DFT results

YLi₃ (space group Fm3̄m, no. 225) by r²SCAN => softest optical mode frequency at q = 0 (negative if unstable) 226.9 cm⁻¹
Hf₂Ag (space group I4/mmm, no. 139), pressure: 6 GPa by GGA-PBEsol => softest optical mode frequency at q = 0 (negative if unstable) 119.6 cm⁻¹
GaAl2P3 (space group P3m1), -2.4% biaxial strain in the (0001) plane, other dimensions held by LDA => softest optical mode frequency at q = 0 (negative if unstable) 77.15 cm⁻¹, mean clamped-ion dielectric constant 8.966
A7 antimony, -1.5% [11̄00] uniaxial strain by r²SCAN => softest optical mode frequency at q = 0 (negative if unstable) 107.7 cm⁻¹
BiCrO3 (space group R32) by GGA-PBEsol => softest optical mode frequency at q = 0 (negative if unstable) 80.49 cm⁻¹
Al₃SbAs₂ (space group P3m1, no. 156) by PET-OMat-S+D3(BJ) (machine-learned potential) => softest optical mode frequency at q = 0 (negative if unstable) 49.70 cm⁻¹
ordered W₀.₂₅Mo₀.₇₅S₂ (space group Imm2, no. 44) by GFN1-xTB (tight binding) (remark: doubtful: it relaxed to a cell whose proportions differ from the given one's by over 8%) => softest optical mode frequency at q = 0 (negative if unstable) 21.69 cm⁻¹
Hf₂WSiO₈ (space group Pm, no. 6) by PET-OMat-S (machine-learned potential) => softest optical mode frequency at q = 0 (negative if unstable) -176.8 cm⁻¹
GaTe (gallium(II) telluride), 2D sheet, ε_biax = +0.75% in plane by r²SCAN => softest optical mode frequency at q = 0 (negative if unstable) 43.57 cm⁻¹
Li₂MgZrO₄ (space group I4̄m2, no. 119), +1.6% [001] uniaxial strain by r²SCAN => softest optical mode frequency at q = 0 (negative if unstable) -108.7 cm⁻¹, mean clamped-ion dielectric constant 3.701, n_∞ (orientational average) 1.924, optical anisotropy Δn (n_e − n_o) 0.036
ReSSe, 2D sheet by GGA-PBEsol => softest optical mode frequency at q = 0 (negative if unstable) 152.2 cm⁻¹
ordered InTe₀.₅Se₀.₂₅S₀.₂₅ (space group P3m1, no. 156) by PET-MAD-S 1.6+D3(BJ) (machine-learned potential) => softest optical mode frequency at q = 0 (negative if unstable) 19.01 cm⁻¹
CdPbH₃F₃ (space group Pmmm, no. 47) by SevenNet-l3i5 (machine-learned potential) => softest optical mode frequency at q = 0 (negative if unstable) -295.6 cm⁻¹
WPN₃ (space group Amm2, no. 38) by MACE-MPA-0 (machine-learned potential) => softest optical mode frequency at q = 0 (negative if unstable) 68.50 cm⁻¹
CoPtSi₄ (space group R3̄m, no. 166) by PET-OMat-S (machine-learned potential) => softest optical mode frequency at q = 0 (negative if unstable) 32.44 cm⁻¹
MgY₂H₈, 2D sheet by r²SCAN => softest optical mode frequency at q = 0 (negative if unstable) -316.7 cm⁻¹